First-principles data

## Nb2Cr4Zn3C3 in C2/c
r2SCAN results
net moment: 0.00 μB/atom

## Ti3VAl2 in Cmmm, no. 65
r2SCAN results
net moment: 0.13 μB/atom

## Cs2MnAlS4 in Fddd, no. 70
r2SCAN+rVV10 results
net moment: 0.00 μB/atom

## Ag2PbF6 in P-1, no. 2
r2SCAN+rVV10 results
net moment: 0.00 μB/atom